First-principles data

Crystal & Symmetry & System & Theory & Result \\
\hline
SrCuSi & P-6m2 & - & HISS+SOC & density of states within about 0.2 eV of the Fermi level 0.450 states/eV per atom; mean Fermi velocity 6.300 10⁵ m/s \\
Ir$_3$Mn & No. 221 & - & HSE06 hybrid DFT & density of states within about 0.2 eV of the Fermi level 0.740 states/eV per atom; spin polarisation near the Fermi level 40.34 %; largest spin moment on one atom 4.055 μB \\
PtIr$_2$Ti$_3$ & No. 123 & (001) plane strained biaxially by +2.4%, remaining dimensions unchanged & HISS+SOC & density of states within about 0.2 eV of the Fermi level 0.545 states/eV per atom; energy relative to the unstrained cell 29.52 meV/atom; mean in-plane stress, positive in tension 12.60 GPa \\
AuZr & No. 123 & - & HSE06 hybrid DFT & density of states within about 0.2 eV of the Fermi level 0.923 states/eV per atom; mean Fermi velocity 5.921 10⁵ m/s \\
AuPt & P-6m2 & - & WC & density of states within about 0.2 eV of the Fermi level 1.337 states/eV per atom; mean Fermi velocity 2.938 10⁵ m/s \\
Co5IrNi3 & P31m & - & r2SCAN+rVV10 & density of states within about 0.2 eV of the Fermi level 0.849 states/eV per atom; spin polarisation near the Fermi level -64.00 %; largest spin moment on one atom 1.954 μB \\
Ir$_2$RuW & No. 119 & lattice parameters set to WRuNi$_2$ values & PBEsol+SOC & density of states within about 0.2 eV of the Fermi level 0.625 states/eV per atom \\
AlNiTa & No. 187 & lattice parameters set to TaNiGa values & DFT-LDA & density of states within about 0.2 eV of the Fermi level 0.791 states/eV per atom; mean Fermi velocity 2.343 10⁵ m/s; largest spin moment on one atom 0.000 μB \\